1. IrCu in Cmmm: DFT (PBEsol) density of states within about 0.2 eV of the Fermi level 1.055 states/eV per atom, mean Fermi velocity 3.875 10⁵ m/s
2. HfZrO4 in Pc: mBJ (remark: doubtful) hole mass (harmonic mean over directions) 2.721 m_e
3. bcc lithium metal, initial structure: I-43d: PET-MAD-S 1.6 (machine-learned potential) energy relative to the fcc structure 10.49 meV/atom
4. AgCu<sub>3</sub>O<sub>2</sub> in R-3m: B3LYP calculated band gap 2.23 eV